First-principles data

rVV10 gives Mo2SSe2Te (Pm, #6) (biaxial ε∥ = -2%, (001) plane) (remark: without LO-TO splitting) a highest optical phonon frequency at Γ of 384 cm-1.